Formula & Case & Functional & Remark & Arrhenius activation energy for molecular desorption (250 °C) [eV] & 150 °C rate constant for desorption as the intact molecule, as log10(k/s⁻¹) & 250 °C rate constant for desorption as the intact molecule, as log10(k/s⁻¹) & 350 °C rate constant for desorption as the intact molecule, as log10(k/s⁻¹) \\
\hline
a-SiO$_{2}$ slab with 4.1 surface OH per nm² & (benzene)(1,3-cyclohexadiene)ruthenium adsorbed on a full inhibitor layer of (dimethylamino)trimethylsilane (bound by SiMe3(NMe2) + H* → SiC3H9* + C2H7N; 2.8 per nm²), less one molecule per cell,, A = 1.45 nm² per cell & transition-state theory on HSE06-D3(BJ)//r2SCAN+rVV10 & not checked against measurements; one patch of a glass that a learned potential made; the slab has a lower form; with estimated vibrations & 0.63 & 10.4 & 11.8 & 12.8 \\